| formula | space group | case | method | ionisation energy [eV] |
|---|---|---|---|---|
| AgCd2GaO4(1 0 0) surface | I-42m | 10.2 Å slab | r2SCAN+D3(BJ) | 6.74 |